Simulation summary

Formula & Symmetry & Case & Functional & Remark & Result \\
\hline
Si on Hf's site in a stack of monoclinic HfO2(001) between TaN(001) electrodes & - & 2.5 Å from the electrode's outer plane at interface 1, at a site bonded to 1 N + 6 O, 7.5×10¹³ per cm² & HSE & one site in one model; includes a wider rearrangement of the stack; only its sign was checked against measurements & electron Schottky barrier shift (positive if the effective work function rises) 0.09 eV \\
amorphous SiO2 film surface with an areal OH density of 4.1/nm² & - & reaction O-H* + MoCl5 → O-MoCl4* + HCl at a full inhibitor layer of butanoic acid (bound by nPrCOOH + OH* → C4H7O2* + H2O; 3.4 per nm²), less one molecule per cell,, 1.45 nm² cell & r2SCAN+rVV10 & an unconfirmed saddle; one patch of a glass that a learned potential made; the slab has a lower form & dTS(H–Cl), reacting atoms 1.31 angstrom; dTS(Mo–O), reacting atoms 2.00 angstrom; shortest reacting O–H distance at the TS (of 3) 0.98 angstrom; largest of 3 reacting O–H interatomic distances at the saddle point 2.01 angstrom; dTS(Mo–Cl), reacting atoms 2.73 angstrom \\
non-crystalline In-Ga oxide of metal composition In:Ga = 1:1 & - & Ga atom (bonded to 4 O at 1.81 to 1.88 Å), defect-free, quenched sample 2 & LAK on r2SCAN geometries & such values missed their lab check; a learned potential made the glass & ⁷¹Ga NMR quadrupolar coupling parameter C_Q 14.9 MHz \\
wurtzite Al0.75Sc0.25N with 8.33% Y on the cation sublattice & - & (0001) film at -3% biaxial strain, one quasi-random Al32Sc12Y4N48 cell & r2SCAN+rVV10 & - & mass density ρ 3.685 g/cm³; effective frequency of polar phonons polarized perpendicular to c 616 cm^-1; effective polar phonon frequency along c 528 cm^-1 \\
the aqueous cleavage of the Ge-H bond of Ge(SiH3)F2-H (a cluster model of SiGe) by F⁻ & - & 3 further explicit waters, etchant at 1 mol/L, associative path & DLPNO-CCSD(T)/CBS//B3LYP-D4 plus ωB97M-V/SMD solvation & this method missed its lab check; the change with temperature is unreliable; ωB97M-V's barriers for Ge and SiGe are far above those from measured etch rates & lg(k/s⁻¹) per bond from Eyring theory at 80 °C and c(etchant) = 1 mol/L -14.3 \\
bcc Mo(110) roughened by a two-layer-high mound of about one monolayer of its own atoms & - & 112 Å² surface cell & r²SCAN & not checked against measurements & share of surface-reflected electrons that conserve k∥ 0.24; electron band-switching probability on reflection 0.48 \\
CH3CH2CH3 adsorbed on Ir(111) & - & - & r2SCAN+rVV10//rev-vdW-DF2 & the same calculation in rev-vdW-DF2 missed its lab check & energy of adsorption (negative = exothermic) -0.55 eV; E_f (vs. CH4(g), H2(g)) 0.96 eV \\
amorphous InGaZnO4 of low density (4.75 g/cm³) & - & H atom (neighbours Ga at 1.53 Å (which has 3 O); nearest O at 2.86 and 2.91 Å) at interstitial H (charge -1; as H on metal; nearest metals Ga at 1.5 Å, Ga at 3.2 Å and In at 4.0 Å) & LAK on r2SCAN geometries & such values missed their lab check, which had only other elements; a learned potential made the glass; usually not the lowest form at this charge & ²H quadrupole coupling C_Q (eQV_zz/h) 0.086 MHz; quadrupolar asymmetry parameter ηQ 0.01 \\
gaseous SnCl(NH2)3 & - & name: triamidochlorotin & PBE0-D3(BJ)//ωB97X-D3(BJ) & not checked against measurements & vertical ionization potential 9.50 eV; IE_ad 8.73 eV; electron affinity E(optimized neutral) − E(optimized anion) 0.83 eV; anion vertical detachment energy 2.28 eV \\
gas-phase ion-pair formation e⁻ + Mo(EtCp)(CO) → Mo(CO)⁺ + EtCp⁻ + e⁻ & - & - & r2SCAN-D4//ωB97X-D3(BJ) & not checked against measurements & 0 K thermochemical limit for the reaction 8.89 eV \\
ferroelectric orthorhombic HfO2 & - & F_O center, charge 0, spin 1/2, on the O site with 3 Hf at a mean 2.10 Å, about C1 symmetry, nucleus: Hf with 6 O at 2.06 to 2.38 Å and 1 F at 2.19 Å, with the most spin & HSE & hardly checked against measurements for such a metal; this charge is never the stable one; the electron may be partly the host's own; the orbital term is left out, and may be large; the isotropic part lacks core polarization & A_iso(¹⁷⁷Hf) -10.1 MHz; ¹⁷⁷Hf anisotropic hyperfine parameter b (A∥ = a + 2b) 6.59 MHz \\
the first transition state in the aqueous cleavage of the Si-N bond of Si(NH2)2F-NHSiH3 (a cluster model of silicon nitride) by water (helped by NH3) & - & 3 further explicit waters, etchant at 1 mol/L, associative path; at this point: Si-O forms and H transfer & B3LYP-D4/C-PCM & - & Si–N distance to the leaving group 1.721 angstrom; imaginary-mode frequency νi (magnitude) 119 cm^-1; bond-forming Si–O distance 2.405 angstrom; angle θ between the incipient bond and the bond to the leaving group (LG) 84 deg \\
BaMg2Sn2 intermetallic & #129 & r2SCAN structure & LAK & - & areal ballistic conductance for transport normal to the (001) plane 0.0355 ×10¹⁵ S/m²; areal ballistic conductance for transport normal to the (100) plane 0.196 ×10¹⁵ S/m²; areal ballistic conductance for transport normal to the (110) plane 0.184 ×10¹⁵ S/m²; areal ballistic conductance for transport normal to the (101) plane 0.193 ×10¹⁵ S/m²; areal ballistic conductance for transport normal to the (111) plane 0.183 ×10¹⁵ S/m² \\
F_i in a-In-Ga-Zn-O (In:Ga:Zn = 1:4:1) & - & at a site where it rests at charge -1 as a fluoride ion, with F bonded to Ga at 1.84 Å, Zn at 2.44 Å, Fermi level at the conduction band minimum, against ½F2 & HSE06 (relaxed in HSE06) & a learned potential made the glass; not checked against measurements; one site in one model & formation energy in charge state -1 -3.96 eV \\
GaAs(110) surface, no adsorbates or surface termination groups & - & reaction HfCl4 → HfCl3* + Cl* (dissociative adsorption), 1.35 nm² cell & transition-state theory on ωB97M-V//r2SCAN+rVV10 & r2SCAN+rVV10 missed its lab check on barriers & log10 k (s⁻¹) for barrier crossing from the adsorbed state, 100 °C 6.3; log10 k (s⁻¹) for barrier crossing from the adsorbed state, 200 °C 7.6; log10 k (s⁻¹) for barrier crossing from the adsorbed state, 300 °C 8.5; log10 k (s⁻¹) for barrier crossing from the adsorbed state, 400 °C 9.1 \\
reactant complex of the gas-phase abstraction Rh(Me-amd)(CO)2 + OH → Rh(CH3NC(CH2)NCH3)(CO)2 + H2O & - & doublet; Me-amd: N,N'-dimethylacetamidinate & r2SCAN-D4//ωB97X-D3(BJ) & not checked against measurements & relative enthalpy ΔH at 298 K (isolated reactants taken as zero) -125.4 kJ mol⁻¹ \\
a-Al2O3/a-SiO2 stack & - & Al atom (bonded to 5 O at 1.73 to 1.91 Å; 4.3 Å into the amorphous Al2O3 from the interface) in a stack & PBEsol ΔSCF on HSE06 geometries & atoms' shifts narrowly missed their lab check; one small model of the interface; the frozen core made Al's shifts 12% off in test molecules & Al 2p binding energy shift relative to the average inside the amorphous Al2O3 -0.30 eV; Al 2p binding-energy shift in the initial-state approximation, referenced to the mean line inside the amorphous Al2O3 layer -0.29 eV; ΔBE(Al 2p) from final-state screening (vs. a-Al2O3 interior average) -0.01 eV \\
gas-phase dissociative ionization e⁻ + SiF2(SMe) → SiF(SMe) + F⁺ + 2 e⁻ & - & - & PBE0-D3(BJ)//ωB97X-D3(BJ) & not checked against measurements & 0 K thermochemical limit for the reaction 22.05 eV \\
4H-SiC & P63mc & vacancy of C next to a vacancy of Si, on the quasi-cubic site of C and the quasi-cubic site of Si, net spin 1 μB at charge -1 and 0 μB at charge -2, in a metastable form at charge -2 & r²SCAN & such values missed their lab check & structural relaxation energy of the q = -1 state from the atomic positions of the q = -2 state 0.25 eV; Huang–Rhys factor in charge state -1, starting from the geometry of charge state -2 3.6; effective mode energy in charge state -1, one-dimensional -1/-2 configuration coordinate 56 meV; structural relaxation energy of the q = -2 state from the atomic positions of the q = -1 state 0.30 eV; Huang–Rhys factor in charge state -2, starting from the geometry of charge state -1 4.2; effective mode energy in charge state -2, one-dimensional -1/-2 configuration coordinate 61 meV \\
non-crystalline In-Zn oxide of metal composition In:Zn = 1:3 & - & In atom (bonded to 5 O; 3.28 Å from the defect) at an O vacancy holding two H (charge +2; as one H on metal and a hydroxyl; the missing O was bonded to 3 In and 1 Zn; nearest metals Zn at 2.1 Å, In at 2.1 Å, In at 2.2 Å, In at 2.7 Å and Zn at 2.8 Å) & HSE06 on r2SCAN geometries & such values missed their lab check, which had only other elements; a learned potential made the glass & ¹¹⁵In quadrupole coupling C_Q (eQV_zz/h) 212 MHz \\
Si(111), with one H on each top Si atom & - & etch step (*Si)GeBr3 + H(g) → *Si• + GeHBr3(g) (H• breaking the last Ge-Si back bond, from the Ge side), 1.15 nm² cell & RPBE//r2SCAN+rVV10 & not checked against measurements; its electronic state is in doubt & ΔE from separated reactants to adsorbed products, prior to desorption -1.04 eV; energy change on desorption of the gaseous product -0.26 eV \\
gaseous Ti(C5H5)2(OMe)Cl & - & from the crystal with space group Pbca, 8 formula units per primitive cell & rev-vdW-DF2 & - & dipole moment μ 3.24 D; mean Ti-Cl bond length 2.358 angstrom; mean Ti-O bond length 1.856 angstrom; mean Ti-C bond length 2.420 angstrom \\
F-modified W(110) (4.7 F nm⁻² added to the bare surface) & - & recoil ejection of F from the surface, kick along the outward normal to the F atom, which has 2 F-W bonds to the surface and is outermost, 0.85 nm² cell at 0 K & r2SCAN+rVV10 on r2SCAN geometries & the same calculation in r2SCAN missed its lab check on differences between elements' cohesive energies & frozen-geometry removal energy E_rem of neutral F 5.51 eV \\
a-In–Ga–Zn–O with cation ratio In:Ga:Zn = 2:2:1 & - & In atom (bonded to 5 O at 2.02 to 2.27 Å) (the higher in coupling of 2 such), defect-free, quenched sample 4 & LAK on r2SCAN geometries & such values missed their lab check, which had only other elements; a learned potential made the glass & ¹¹⁵In quadrupole coupling C_Q (eQV_zz/h) 282 MHz \\
CH3C(CH2)CH3 adsorbed on Mo/N-terminated β-Mo2N(001) & - & - & rev-vdW-DF2 & - & zero-point energy change on adsorption (ΔZPE) -0.02 eV; net charge of the adsorbed species by Bader analysis -0.43 e; ΔΦ_ads at an area of 1.08 nm² per adsorbate -0.41 eV; maximum harmonic vibrational wavenumber of the adsorbate 3068 cm^-1 \\
a-In–Ga–Zn–O with cation ratio In:Ga:Zn = 1:3:6 & - & O atom (bonded to 1 In, 1 Ga and 1 Zn; 3.36 Å from the defect) at an O vacancy (charge +2; the missing O was bonded to 2 In, 1 Ga and 1 Zn; nearest metals In at 2.0 Å, Zn at 2.2 Å, Ga at 2.3 Å, In at 2.7 Å and Zn at 3.3 Å) & r²SCAN & such values missed their lab check; a learned potential made the glass; includes a lasting rearrangement of the glass & ¹⁷O quadrupole coupling constant (C_Q) 4.32 MHz; quadrupolar asymmetry parameter ηQ 0.78 \\
wurtzite AlN with B on 8.33% of the cation sites & - & (0001) film at +1% biaxial strain, one quasi-random Al44B4N48 cell & r²SCAN & not checked against measurements & static dielectric constant perpendicular to c at fixed strain 8.44; clamped static relative permittivity along the c axis 9.78 \\
non-crystalline In-Zn oxide of metal composition In:Zn = 1:5 & - & O atom (bonded to 1 In and 3 Zn; 3.01 Å from the defect) at an O vacancy holding one H (charge +1; as H on metal; the missing O was bonded to 4 Zn; nearest metals Zn at 1.8 Å, Zn at 1.8 Å, Zn at 2.4 Å, Zn at 2.9 Å and Zn at 3.1 Å) & r²SCAN & not checked against measurements; a learned potential made the glass; without the cell's charged background, about 0.2 eV higher per unit of positive charge; with the core hole its sign may differ & initial-state chemical shift of the O 1s binding energy from its mean in the defect-free film 0.23 eV; O 1s BE shift (initial state only, same atom, defective minus pristine) 0.21 eV \\
N at the coincidence interface of Ru(0001) with Ti-terminated TiN(111) & - & one solute atom per 1.01 nm², matched at 16:13 surface cells, rotated by 13.9°, TiN strained by 0.3% and 0.3% & RPBE & the same calculation in r2SCAN missed its lab check; an idealized interface, with no sites tried inside the TiN; the conductor would break within itself first & Rice-Wang change in work of separation per solute atom, solute on the Ru fracture surface (negative if embrittling) -0.26 eV \\
thermal ALD of Ru on Ru(0001) using Ru(acac)3 and N2O & - & doses: 10 Pa for 2 s then 100 Pa for 10 s, with 5 s purges, acac: acetylacetonate & a mean-field microkinetic model on optB88-vdW//rev-vdW-DF2 (worse than guessing on published processes) & this model missed its lab check; the model has no sink for the precursor's carbon, so any that stays limits growth; no sign that the precursor is stable & upper temperature limit of the ALD window (scanned from 50 to 400 °C) 400 °C \\
electron-impact ion-pair formation from gas-phase SiOBr2 giving SiBr2⁺ and O⁻ & - & - & PBE0-D3(BJ)//ωB97X-D3(BJ) & not checked against measurements & 0 K thermochemical limit for the reaction 13.05 eV \\
α-Al2O3 & R-3c & Pt on Al's site, charge +1, no free-carrier scattering, 1e20 defects/cm³, averaged over directions & PBEsol (partly with r2SCAN force constants) + T-matrix and Boltzmann transport & the same calculation in r2SCAN missed its lab check on dopants that give free carriers; the defect's scattering is probably a little low & κL at 200 K 36.1 W m-1 K-1; κL at 400 K 18.5 W m-1 K-1; κL at 600 K 13.0 W m-1 K-1 \\